Compound; Space group; Case; Functional; Result
GeSn3S7Se; R3m; -; ωB97X; theoretical minimum vertical band gap 5.824 eV
ZnAlMn2; P4/mmm; -; DFT-PBEsol; "elastic modulus C12 90.59 GPa; elastic modulus C13 112.6 GPa; elastic modulus C33 171.2 GPa; elastic modulus C44 127.2 GPa; highest spin moment of any atom 2.589 Bohr magnetons; Poisson's ratio ν_H in the Hill approximation 0.255"
Pd3Cr; I4/mmm; -; DFT-r2SCAN; "D(E) averaged from about 0.2 eV below to about 0.2 eV above E_F 1.243 states/eV per atom; spin polarization near the Fermi level 67.74 %; highest spin moment of any atom 3.516 Bohr magnetons"
CrNbN; P4/nmm; under uniaxial strain of +0.5% in the [110] direction; MACE-MPA-0 (machine-learned potential); "energy relative to the unstrained structure 0.365 meV atom⁻¹; uniaxial stress (tension positive) 2.052 GPa"